Computed values

At the r2SCAN meta-GGA level, Pm2Se3 [Pnma, orthorhombic] (remark: 4f moments left out) shows a magnetization M of 0.0 μB/atom.
According to r2SCAN+U, NiTa2O6 [P42/mnm] has a ρ_calc of 8.41 g/cm^3 and a ΔE vs. competing phases of -35 meV atom⁻¹.
According to r2SCAN+rVV10, In24AuAs7Se48 [P1, triclinic] has a magnetization M of 0.0 μB/atom.
According to r2SCAN+U, S at an interstitial site (S_i) in MnCo4Ba5O14 [P21, monoclinic] has a partial atomic volume of a single added S atom of 24.0 Å³ and a change in total cell magnetisation on addition of one sulfur atom of -4 Bohr magnetons.
At the GGA-PBEsol level, CuAl35As36 [P-3m1] shows a bulk elastic modulus of 90 GPa.
According to r2SCAN meta-GGA, the (111) surface of VCrIr2 [P4/mmm] has a WF of 4.8 eV.
According to r2SCAN+rVV10, the BiPb2AsTe2 (131) surface [C2/c, monoclinic] has a valence band maximum below the vacuum level of 4.5 eV.
At the r2SCAN meta-GGA level, Mn2Co3Ga [Cmmm] shows a bulk elastic modulus of 165 GPa.
According to r2SCAN meta-GGA, MgCaSrP2 [Cmc21, orthorhombic] has a volume per atom of 25 A^3/atom.
According to an optimally tuned hybrid with spin-orbit coupling, ordered Cd0.5Zn0.5Te [I-42d, tetragonal] has a calculated VBM–CBM gap of 2.0 eV.
According to r2SCAN meta-GGA, MgY3 [P63/mmc, hexagonal] has a ρ_calc of 3.94 g/cm^3, a ΔE vs. competing phases of 59 meV atom⁻¹, a cohesive energy of 3.52 eV per atom and a D(EF) of 1.23 per eV per atom.
According to RPA, on RPBE's structures, the HgY3Te2 (103) surface [Immm, orthorhombic] (sites: 1) has a RPA adsorption energy of H of -0.24 eV.